First-principles data

According to hybrid DFT (HSE06), Mg2NiZn (space group Fm-3m) has a volume of 15.6 Å³ per atom.

According to rSCAN, HfIrNbTa (space group F-43m) has a volume of 17.3 Å³ per atom.

At the hybrid DFT (HSE06) level, CsSn4Bi3 (space group P4/mmm) shows a volume of 37.5 Å³ per atom.

At the DFT-PBEsol level, ordered Ta0.5Nb0.5W (space group C2/m) shows a volume of 16.5 Å³ per atom.